Simulation summary

formula  space group  theory  volume [Å^3/atom]
Zn2Os2O7  I4122  DFT-r2SCAN  11
CoMgTe3  P21  r2SCAN+rVV10  27
RuMnMg2N4  P4/mmm  DFT-r2SCAN  9
Al4O5  P-1  DFT-r2SCAN  10